1. gaseous GaF3, name: gallium trifluoride: binary-encounter-Bethe (BEB) theory on G0W0 levels//ωB97X-D3(BJ) (remark: not checked against measurements) rate coefficient for ionization by electron impact (Maxwell–Boltzmann distribution, k_BT_e = 2 eV) 1.4e-17 m³/s, rate coefficient for ionization by electron impact (Maxwell–Boltzmann distribution, k_BT_e = 3 eV) 2.6e-16 m³/s, rate coefficient for ionization by electron impact (Maxwell–Boltzmann distribution, k_BT_e = 5 eV) 3.1e-15 m³/s, rate coefficient for ionization by electron impact (Maxwell–Boltzmann distribution, k_BT_e = 10 eV) 2.5e-14 m³/s
2. gaseous SnH3(NHtBu), name: (tert-butylamido)trihydridotin: binary-encounter-Bethe (BEB) theory on G0W0 levels//ωB97X-D3(BJ) (remark: not checked against measurements) rate coefficient for ionization by electron impact (Maxwell–Boltzmann distribution, k_BT_e = 2 eV) 5e-16 m³/s, rate coefficient for ionization by electron impact (Maxwell–Boltzmann distribution, k_BT_e = 3 eV) 4.1e-15 m³/s, rate coefficient for ionization by electron impact (Maxwell–Boltzmann distribution, k_BT_e = 5 eV) 2.7e-14 m³/s, rate coefficient for ionization by electron impact (Maxwell–Boltzmann distribution, k_BT_e = 10 eV) 1.4e-13 m³/s
3. gaseous CI2, name: diiodomethylene: binary-encounter-Bethe (BEB) theory on G0W0 levels//ωB97X-D3(BJ) (remark: not checked against measurements) rate coefficient for ionization by electron impact (Maxwell–Boltzmann distribution, k_BT_e = 2 eV) 7.4e-16 m³/s, rate coefficient for ionization by electron impact (Maxwell–Boltzmann distribution, k_BT_e = 3 eV) 5.1e-15 m³/s, rate coefficient for ionization by electron impact (Maxwell–Boltzmann distribution, k_BT_e = 5 eV) 2.7e-14 m³/s, rate coefficient for ionization by electron impact (Maxwell–Boltzmann distribution, k_BT_e = 10 eV) 1.2e-13 m³/s
4. gaseous MgPh2, name: diphenylmagnesium: binary-encounter-Bethe (BEB) theory on Hartree-Fock orbitals with an ωB97M-V threshold (remark: not checked against measurements) rate coefficient for ionization by electron impact (Maxwell–Boltzmann distribution, k_BT_e = 2 eV) 1.5e-15 m³/s, rate coefficient for ionization by electron impact (Maxwell–Boltzmann distribution, k_BT_e = 3 eV) 9.7e-15 m³/s, rate coefficient for ionization by electron impact (Maxwell–Boltzmann distribution, k_BT_e = 5 eV) 5.1e-14 m³/s, rate coefficient for ionization by electron impact (Maxwell–Boltzmann distribution, k_BT_e = 10 eV) 2.3e-13 m³/s
5. gaseous CoMe(CO), name: carbonyl(methyl)cobalt: binary-encounter-Bethe (BEB) theory on Hartree-Fock orbitals with an ωB97M-V threshold (remark: not checked against measurements) rate coefficient for ionization by electron impact (Maxwell–Boltzmann distribution, k_BT_e = 2 eV) 2.8e-16 m³/s, rate coefficient for ionization by electron impact (Maxwell–Boltzmann distribution, k_BT_e = 3 eV) 2e-15 m³/s, rate coefficient for ionization by electron impact (Maxwell–Boltzmann distribution, k_BT_e = 5 eV) 1.2e-14 m³/s
6. gaseous BMe(NMe3), name: methyl(trimethylamine)boron: binary-encounter-Bethe (BEB) theory on G0W0 levels//ωB97X-D3(BJ) (remark: not checked against measurements) rate coefficient for ionization by electron impact (Maxwell–Boltzmann distribution, k_BT_e = 2 eV) 2.6e-15 m³/s, rate coefficient for ionization by electron impact (Maxwell–Boltzmann distribution, k_BT_e = 3 eV) 1e-14 m³/s, rate coefficient for ionization by electron impact (Maxwell–Boltzmann distribution, k_BT_e = 5 eV) 3.9e-14 m³/s, rate coefficient for ionization by electron impact (Maxwell–Boltzmann distribution, k_BT_e = 10 eV) 1.5e-13 m³/s
7. gaseous TeO(OH)2, name: dihydroxooxotellurium: binary-encounter-Bethe (BEB) theory on G0W0 levels//ωB97X-D3(BJ) (remark: not checked against measurements) rate coefficient for ionization by electron impact (Maxwell–Boltzmann distribution, k_BT_e = 2 eV) 1.6e-16 m³/s, rate coefficient for ionization by electron impact (Maxwell–Boltzmann distribution, k_BT_e = 3 eV) 1.5e-15 m³/s, rate coefficient for ionization by electron impact (Maxwell–Boltzmann distribution, k_BT_e = 5 eV) 1.1e-14 m³/s, rate coefficient for ionization by electron impact (Maxwell–Boltzmann distribution, k_BT_e = 10 eV) 6.1e-14 m³/s
8. gaseous PdCl, name: palladium monochloride: binary-encounter-Bethe (BEB) theory on G0W0 levels//ωB97X-D3(BJ) (remark: not checked against measurements) rate coefficient for ionization by electron impact (Maxwell–Boltzmann distribution, k_BT_e = 2 eV) 4e-16 m³/s, rate coefficient for ionization by electron impact (Maxwell–Boltzmann distribution, k_BT_e = 3 eV) 3e-15 m³/s, rate coefficient for ionization by electron impact (Maxwell–Boltzmann distribution, k_BT_e = 5 eV) 1.8e-14 m³/s, rate coefficient for ionization by electron impact (Maxwell–Boltzmann distribution, k_BT_e = 10 eV) 8.1e-14 m³/s
9. gaseous PbI4, name: lead tetraiodide: binary-encounter-Bethe (BEB) theory on G0W0 levels//ωB97X-D3(BJ) (remark: not checked against measurements; too low, as an outer core shell is left out) rate coefficient for ionization by electron impact (Maxwell–Boltzmann distribution, k_BT_e = 2 eV) 1.4e-15 m³/s, rate coefficient for ionization by electron impact (Maxwell–Boltzmann distribution, k_BT_e = 3 eV) 1e-14 m³/s, rate coefficient for ionization by electron impact (Maxwell–Boltzmann distribution, k_BT_e = 5 eV) 5.7e-14 m³/s, rate coefficient for ionization by electron impact (Maxwell–Boltzmann distribution, k_BT_e = 10 eV) 2.4e-13 m³/s
10. gaseous (COF)2, name: oxalyl fluoride: binary-encounter-Bethe (BEB) theory on G0W0 levels//ωB97X-D3(BJ) (remark: not checked against measurements) rate coefficient for ionization by electron impact (Maxwell–Boltzmann distribution, k_BT_e = 2 eV) 2.6e-17 m³/s, rate coefficient for ionization by electron impact (Maxwell–Boltzmann distribution, k_BT_e = 3 eV) 3.9e-16 m³/s, rate coefficient for ionization by electron impact (Maxwell–Boltzmann distribution, k_BT_e = 5 eV) 4.2e-15 m³/s, rate coefficient for ionization by electron impact (Maxwell–Boltzmann distribution, k_BT_e = 10 eV) 3.3e-14 m³/s
11. gaseous SiMe2(SH), name: dimethyl(sulfanyl)silicon: binary-encounter-Bethe (BEB) theory on G0W0 levels//ωB97X-D3(BJ) (remark: not checked against measurements) rate coefficient for ionization by electron impact (Maxwell–Boltzmann distribution, k_BT_e = 2 eV) 6.9e-16 m³/s, rate coefficient for ionization by electron impact (Maxwell–Boltzmann distribution, k_BT_e = 3 eV) 4.4e-15 m³/s, rate coefficient for ionization by electron impact (Maxwell–Boltzmann distribution, k_BT_e = 5 eV) 2.5e-14 m³/s, rate coefficient for ionization by electron impact (Maxwell–Boltzmann distribution, k_BT_e = 10 eV) 1.1e-13 m³/s
12. gaseous Ir(NH2)2, name: diamidoiridium: binary-encounter-Bethe (BEB) theory on G0W0 levels//ωB97X-D3(BJ) (remark: not checked against measurements) rate coefficient for ionization by electron impact (Maxwell–Boltzmann distribution, k_BT_e = 2 eV) 9e-16 m³/s, rate coefficient for ionization by electron impact (Maxwell–Boltzmann distribution, k_BT_e = 3 eV) 5.4e-15 m³/s, rate coefficient for ionization by electron impact (Maxwell–Boltzmann distribution, k_BT_e = 5 eV) 2.7e-14 m³/s, rate coefficient for ionization by electron impact (Maxwell–Boltzmann distribution, k_BT_e = 10 eV) 1.1e-13 m³/s
13. gaseous CrOF4, name: tetrafluorooxochromium: binary-encounter-Bethe (BEB) theory on Hartree-Fock orbitals with an ωB97M-V threshold (remark: not checked against measurements; its ionization threshold is unsure) rate coefficient for ionization by electron impact (Maxwell–Boltzmann distribution, k_BT_e = 2 eV) 7.3e-18 m³/s, rate coefficient for ionization by electron impact (Maxwell–Boltzmann distribution, k_BT_e = 3 eV) 1.6e-16 m³/s, rate coefficient for ionization by electron impact (Maxwell–Boltzmann distribution, k_BT_e = 5 eV) 2.4e-15 m³/s, rate coefficient for ionization by electron impact (Maxwell–Boltzmann distribution, k_BT_e = 10 eV) 2.4e-14 m³/s
14. gaseous TeMe(NHMe), name: methyl(methylamido)tellurium: binary-encounter-Bethe (BEB) theory on G0W0 levels//ωB97X-D3(BJ) (remark: not checked against measurements) rate coefficient for ionization by electron impact (Maxwell–Boltzmann distribution, k_BT_e = 2 eV) 1e-15 m³/s, rate coefficient for ionization by electron impact (Maxwell–Boltzmann distribution, k_BT_e = 3 eV) 5.9e-15 m³/s, rate coefficient for ionization by electron impact (Maxwell–Boltzmann distribution, k_BT_e = 5 eV) 2.9e-14 m³/s, rate coefficient for ionization by electron impact (Maxwell–Boltzmann distribution, k_BT_e = 10 eV) 1.2e-13 m³/s
15. gaseous GaOCl, name: chlorooxogallium: binary-encounter-Bethe (BEB) theory on G0W0 levels//ωB97X-D3(BJ) (remark: not checked against measurements) rate coefficient for ionization by electron impact (Maxwell–Boltzmann distribution, k_BT_e = 2 eV) 1.6e-16 m³/s, rate coefficient for ionization by electron impact (Maxwell–Boltzmann distribution, k_BT_e = 3 eV) 1.4e-15 m³/s, rate coefficient for ionization by electron impact (Maxwell–Boltzmann distribution, k_BT_e = 5 eV) 9.8e-15 m³/s, rate coefficient for ionization by electron impact (Maxwell–Boltzmann distribution, k_BT_e = 10 eV) 5.2e-14 m³/s
16. gaseous PH2(NEtMe), name: (ethylmethylamino)phosphine: binary-encounter-Bethe (BEB) theory on G0W0 levels//ωB97X-D3(BJ) (remark: not checked against measurements) rate coefficient for ionization by electron impact (Maxwell–Boltzmann distribution, k_BT_e = 2 eV) 4.9e-16 m³/s, rate coefficient for ionization by electron impact (Maxwell–Boltzmann distribution, k_BT_e = 3 eV) 3.6e-15 m³/s, rate coefficient for ionization by electron impact (Maxwell–Boltzmann distribution, k_BT_e = 5 eV) 2.2e-14 m³/s, rate coefficient for ionization by electron impact (Maxwell–Boltzmann distribution, k_BT_e = 10 eV) 1.1e-13 m³/s
17. gaseous CuCp(CNMe), name: (cyclopentadienyl)(methyl isocyanide)copper: binary-encounter-Bethe (BEB) theory on G0W0 levels//ωB97X-D3(BJ) (remark: not checked against measurements) rate coefficient for ionization by electron impact (Maxwell–Boltzmann distribution, k_BT_e = 2 eV) 1.3e-15 m³/s, rate coefficient for ionization by electron impact (Maxwell–Boltzmann distribution, k_BT_e = 3 eV) 7.2e-15 m³/s, rate coefficient for ionization by electron impact (Maxwell–Boltzmann distribution, k_BT_e = 5 eV) 3.6e-14 m³/s, rate coefficient for ionization by electron impact (Maxwell–Boltzmann distribution, k_BT_e = 10 eV) 1.7e-13 m³/s
18. gaseous Ge(dmamp)2, name: bis(1-dimethylamino-2-methyl-2-propoxo)germanium: binary-encounter-Bethe (BEB) theory on G0W0 levels//ωB97X-D3(BJ) (remark: not checked against measurements) rate coefficient for ionization by electron impact (Maxwell–Boltzmann distribution, k_BT_e = 2 eV) 1.7e-15 m³/s, rate coefficient for ionization by electron impact (Maxwell–Boltzmann distribution, k_BT_e = 3 eV) 1.1e-14 m³/s, rate coefficient for ionization by electron impact (Maxwell–Boltzmann distribution, k_BT_e = 5 eV) 6.8e-14 m³/s, rate coefficient for ionization by electron impact (Maxwell–Boltzmann distribution, k_BT_e = 10 eV) 3.4e-13 m³/s
19. gaseous SiCl2(OtBu), name: (tert-butoxo)dichlorosilicon: binary-encounter-Bethe (BEB) theory on G0W0 levels//ωB97X-D3(BJ) (remark: not checked against measurements) rate coefficient for ionization by electron impact (Maxwell–Boltzmann distribution, k_BT_e = 2 eV) 4.3e-16 m³/s, rate coefficient for ionization by electron impact (Maxwell–Boltzmann distribution, k_BT_e = 3 eV) 3.8e-15 m³/s, rate coefficient for ionization by electron impact (Maxwell–Boltzmann distribution, k_BT_e = 5 eV) 2.7e-14 m³/s, rate coefficient for ionization by electron impact (Maxwell–Boltzmann distribution, k_BT_e = 10 eV) 1.5e-13 m³/s
20. gaseous PdCp(allyl), name: (allyl)(cyclopentadienyl)palladium: binary-encounter-Bethe (BEB) theory on G0W0 levels//ωB97X-D3(BJ) (remark: not checked against measurements) rate coefficient for ionization by electron impact (Maxwell–Boltzmann distribution, k_BT_e = 2 eV) 1.6e-15 m³/s, rate coefficient for ionization by electron impact (Maxwell–Boltzmann distribution, k_BT_e = 3 eV) 9.4e-15 m³/s, rate coefficient for ionization by electron impact (Maxwell–Boltzmann distribution, k_BT_e = 5 eV) 4.8e-14 m³/s, rate coefficient for ionization by electron impact (Maxwell–Boltzmann distribution, k_BT_e = 10 eV) 2.2e-13 m³/s
21. gaseous BMe2(OtBu), name: (tert-butoxy)dimethylborane: binary-encounter-Bethe (BEB) theory on G0W0 levels//ωB97X-D3(BJ) (remark: not checked against measurements) rate coefficient for ionization by electron impact (Maxwell–Boltzmann distribution, k_BT_e = 2 eV) 3e-16 m³/s, rate coefficient for ionization by electron impact (Maxwell–Boltzmann distribution, k_BT_e = 3 eV) 3.1e-15 m³/s, rate coefficient for ionization by electron impact (Maxwell–Boltzmann distribution, k_BT_e = 5 eV) 2.4e-14 m³/s, rate coefficient for ionization by electron impact (Maxwell–Boltzmann distribution, k_BT_e = 10 eV) 1.4e-13 m³/s
22. gaseous CBr2, name: dibromomethylene: binary-encounter-Bethe (BEB) theory on G0W0 levels//ωB97X-D3(BJ) (remark: not checked against measurements) rate coefficient for ionization by electron impact (Maxwell–Boltzmann distribution, k_BT_e = 2 eV) 3.3e-16 m³/s, rate coefficient for ionization by electron impact (Maxwell–Boltzmann distribution, k_BT_e = 3 eV) 2.7e-15 m³/s, rate coefficient for ionization by electron impact (Maxwell–Boltzmann distribution, k_BT_e = 5 eV) 1.7e-14 m³/s, rate coefficient for ionization by electron impact (Maxwell–Boltzmann distribution, k_BT_e = 10 eV) 8.1e-14 m³/s
23. gaseous MoF, name: molybdenum monofluoride: binary-encounter-Bethe (BEB) theory on G0W0 levels//ωB97X-D3(BJ) (remark: not checked against measurements) rate coefficient for ionization by electron impact (Maxwell–Boltzmann distribution, k_BT_e = 2 eV) 6.1e-16 m³/s, rate coefficient for ionization by electron impact (Maxwell–Boltzmann distribution, k_BT_e = 3 eV) 3.5e-15 m³/s, rate coefficient for ionization by electron impact (Maxwell–Boltzmann distribution, k_BT_e = 5 eV) 1.6e-14 m³/s, rate coefficient for ionization by electron impact (Maxwell–Boltzmann distribution, k_BT_e = 10 eV) 6.6e-14 m³/s
24. gaseous RuH, name: ruthenium monohydride: binary-encounter-Bethe (BEB) theory on Hartree-Fock orbitals with an ωB97M-V threshold (remark: not checked against measurements; its ionization threshold is unsure) rate coefficient for ionization by electron impact (Maxwell–Boltzmann distribution, k_BT_e = 2 eV) 5.9e-16 m³/s, rate coefficient for ionization by electron impact (Maxwell–Boltzmann distribution, k_BT_e = 3 eV) 3.4e-15 m³/s
25. gaseous InHI2, name: hydridodiiodoindium: binary-encounter-Bethe (BEB) theory on G0W0 levels//ωB97X-D3(BJ) (remark: not checked against measurements) rate coefficient for ionization by electron impact (Maxwell–Boltzmann distribution, k_BT_e = 2 eV) 8.4e-16 m³/s, rate coefficient for ionization by electron impact (Maxwell–Boltzmann distribution, k_BT_e = 3 eV) 6e-15 m³/s, rate coefficient for ionization by electron impact (Maxwell–Boltzmann distribution, k_BT_e = 5 eV) 3.3e-14 m³/s, rate coefficient for ionization by electron impact (Maxwell–Boltzmann distribution, k_BT_e = 10 eV) 1.4e-13 m³/s
26. gaseous YCl2(SMe), name: dichloro(methanethiolato)yttrium: binary-encounter-Bethe (BEB) theory on G0W0 levels//ωB97X-D3(BJ) (remark: not checked against measurements) rate coefficient for ionization by electron impact (Maxwell–Boltzmann distribution, k_BT_e = 2 eV) 6.1e-16 m³/s, rate coefficient for ionization by electron impact (Maxwell–Boltzmann distribution, k_BT_e = 3 eV) 4.9e-15 m³/s, rate coefficient for ionization by electron impact (Maxwell–Boltzmann distribution, k_BT_e = 5 eV) 3e-14 m³/s, rate coefficient for ionization by electron impact (Maxwell–Boltzmann distribution, k_BT_e = 10 eV) 1.5e-13 m³/s
27. gaseous Hf(NCO)4, name: tetrakis(isocyanato)hafnium: binary-encounter-Bethe (BEB) theory on G0W0 levels//ωB97X-D3(BJ) (remark: not checked against measurements) rate coefficient for ionization by electron impact (Maxwell–Boltzmann distribution, k_BT_e = 2 eV) 2.4e-16 m³/s, rate coefficient for ionization by electron impact (Maxwell–Boltzmann distribution, k_BT_e = 3 eV) 2.5e-15 m³/s, rate coefficient for ionization by electron impact (Maxwell–Boltzmann distribution, k_BT_e = 5 eV) 2e-14 m³/s, rate coefficient for ionization by electron impact (Maxwell–Boltzmann distribution, k_BT_e = 10 eV) 1.2e-13 m³/s
28. gaseous BiOCl, name: chlorooxobismuth: binary-encounter-Bethe (BEB) theory on G0W0 levels//ωB97X-D3(BJ) (remark: not checked against measurements) rate coefficient for ionization by electron impact (Maxwell–Boltzmann distribution, k_BT_e = 2 eV) 2.8e-16 m³/s, rate coefficient for ionization by electron impact (Maxwell–Boltzmann distribution, k_BT_e = 3 eV) 2.4e-15 m³/s, rate coefficient for ionization by electron impact (Maxwell–Boltzmann distribution, k_BT_e = 5 eV) 1.5e-14 m³/s, rate coefficient for ionization by electron impact (Maxwell–Boltzmann distribution, k_BT_e = 10 eV) 7.5e-14 m³/s
29. gaseous NiHF, name: fluorohydridonickel: binary-encounter-Bethe (BEB) theory on G0W0 levels//ωB97X-D3(BJ) (remark: not checked against measurements) rate coefficient for ionization by electron impact (Maxwell–Boltzmann distribution, k_BT_e = 2 eV) 5.3e-17 m³/s, rate coefficient for ionization by electron impact (Maxwell–Boltzmann distribution, k_BT_e = 3 eV) 5.8e-16 m³/s, rate coefficient for ionization by electron impact (Maxwell–Boltzmann distribution, k_BT_e = 5 eV) 4.7e-15 m³/s, rate coefficient for ionization by electron impact (Maxwell–Boltzmann distribution, k_BT_e = 10 eV) 2.8e-14 m³/s
30. gaseous Sr(allyl), name: (allyl)strontium: binary-encounter-Bethe (BEB) theory on G0W0 levels//ωB97X-D3(BJ) (remark: not checked against measurements) rate coefficient for ionization by electron impact (Maxwell–Boltzmann distribution, k_BT_e = 2 eV) 5.2e-15 m³/s, rate coefficient for ionization by electron impact (Maxwell–Boltzmann distribution, k_BT_e = 3 eV) 1.8e-14 m³/s, rate coefficient for ionization by electron impact (Maxwell–Boltzmann distribution, k_BT_e = 5 eV) 5.5e-14 m³/s, rate coefficient for ionization by electron impact (Maxwell–Boltzmann distribution, k_BT_e = 10 eV) 1.6e-13 m³/s
31. gaseous SiHCl, name: chlorosilylene: binary-encounter-Bethe (BEB) theory on G0W0 levels//ωB97X-D3(BJ) (remark: not checked against measurements) rate coefficient for ionization by electron impact (Maxwell–Boltzmann distribution, k_BT_e = 2 eV) 2.9e-16 m³/s, rate coefficient for ionization by electron impact (Maxwell–Boltzmann distribution, k_BT_e = 3 eV) 2.2e-15 m³/s, rate coefficient for ionization by electron impact (Maxwell–Boltzmann distribution, k_BT_e = 5 eV) 1.3e-14 m³/s, rate coefficient for ionization by electron impact (Maxwell–Boltzmann distribution, k_BT_e = 10 eV) 6.2e-14 m³/s
32. gaseous Hf(NMe2)3(SMe), name: tris(dimethylamido)(methanethiolato)hafnium: binary-encounter-Bethe (BEB) theory on G0W0 levels//ωB97X-D3(BJ) (remark: not checked against measurements) rate coefficient for ionization by electron impact (Maxwell–Boltzmann distribution, k_BT_e = 2 eV) 1.8e-15 m³/s, rate coefficient for ionization by electron impact (Maxwell–Boltzmann distribution, k_BT_e = 3 eV) 1.2e-14 m³/s, rate coefficient for ionization by electron impact (Maxwell–Boltzmann distribution, k_BT_e = 5 eV) 6.4e-14 m³/s, rate coefficient for ionization by electron impact (Maxwell–Boltzmann distribution, k_BT_e = 10 eV) 3e-13 m³/s